Simulation summary

Q: What does PBE+D3(BJ) give for monoclinic ordered Sn0.5Ge0.5SeS (space group P2/m, monoclinic)?
A: The volume per atom is 22.6 Å3/atom.

Task: estimate the r2SCAN+D3(BJ) result for P substituting for O in portlandite CaH2O2 (1 out of 12).
Answer: net magnetic moment of the simulation cell (spin only) 0.999 μ_B and maximum site-projected spin moment 0.384 μ_B